First-principles data

* O_i point defect near the interface of a-HfO2 on a-Al2O3, d = 1.5 Å from interface 1 into a-Al2O3, bonding: 2 O (q = +2), 2 Al + 1 Hf (q = -2): TASK (remark: one site in one model; a metastable level in HSE06; the glass itself may hold the carrier; not converged with the cell's size; the same calculation in HSE06 missed its lab check) (-1/-2) charge transition level above the a-HfO2 VBM 0.65 eV
* O_i point defect near the interface of a-HfO2 on a-SiO2, located 1.0 Å from interface 2 within a-HfO2, at q = +2 bonded to 2 Hf + 1 O, at q = -2 bonded to 2 Hf + 1 Si: TASK (remark: one site in one model; a metastable level in HSE06; the glass itself may hold the carrier; the same calculation in HSE06 missed its lab check) (+2/+1) charge transition level above the a-HfO2 VBM 0.71 eV